Simulation summary

Crystal	Space group	Functional	Longitudinal speed of sound in a polycrystal [km/s]	Transverse speed of sound in a polycrystal [km/s]	Elastic Debye temperature [K]
CaZnSn	F-43m	PET-MAD-S 1.6 (machine-learned potential)	4.068	2.369	268.9
L21 YCu<sub>2</sub>In	-	PET-OMAD-S (machine-learned potential)	4.211	2.162	277.9
Ti<sub>2</sub>NbGa	Fm-3m	PET-OMat-S (machine-learned potential)	5.302	2.522	330.9
OsRuSe<sub>4</sub>	P2<sub>1</sub>/c	PBEsol	5.719	3.354	427.3